Calculated properties

crystal	space group	theory	result
KCu4Sb2	R-3m	DFT (r2SCAN)	highest zone-centre vibrational wavenumber excluding the longitudinal-optical (LO) shift 200 cm^-1; lowest optical phonon frequency 9 cm^-1; vibrational frequency of potassium moving in phase with its own copies 99 cm^-1
trigonal K4Li3Be3(BF4)F12	P3	hybrid DFT (HSE06)	calculated band gap 8.1 eV